Task: estimate the r2SCAN+rVV10 result for the band of the Si-O stretch of OH bonded to Hf and Si (one mode per cell) at the reacting site before the step O-H* + (O)2HfCl2* → (O)3HfCl* + HCl (earlier: HfCl4 binds at O-H and loses Cl as HCl, then the grafted group loses Cl as HCl to another O-H) on a-SiO₂ (4.1 OH/nm²) (1.5 nm² supercell) (remark: not checked against measurements; one small patch, and a learned potential made the glass).
Answer: infrared intensity I⊥ (per cell, field perpendicular to the surface plane) 41 km/mol